transition-state theory on optB88-vdW//r²SCAN+rVV10 run on a-SiO₂ with a surface OH coverage of 4.1 per nm², tetrakis(dimethylamido)hafnium adsorbed on a full inhibitor layer of butyltrihydroxysilane (bound by Si(nBu)(OH)3 + H* → SiC4H11O2* + H2O; 2.8 per nm²), less one molecule per cell,, A = 1.45 nm², P = 10 Pa (remark: not checked against measurements; a better pose may have been missed; one patch of a glass that a learned potential made; the slab has a lower form; with estimated vibrations) finished: log10 of the fractional coverage of physisorbed or chemisorbed intact molecules in equilibrium with the gas at 250 °C, not counting reactions = -7.2